First-principles data

We ran TASK on complex of one oxygen vacancy and 2 hydrogen atoms near the a-SiO₂/a-InGaZnO₄ interface (1.6 angstroms inside the SiO₂ (amorphous) from interface 1) (remark: one site in one model; one charge is only metastable; includes a wider rearrangement of the stack; the same calculation in HSE06 missed its lab check) and found that its (+1/0) charge transition level above the VBM of amorphous InGaZnO₄ is -0.58 eV.
We ran TASK on an O vacancy with added S near the interface of amorphous Al2O3 on amorphous InGaZnO4 (0.6 Å into the amorphous Al2O3 from interface 1) (remark: one site in one model; includes a wider rearrangement of the stack; the same calculation in HSE06 missed its lab check) and found that its (+2/0) charge transition level above the VBM of amorphous InGaZnO₄ is 0.95 eV.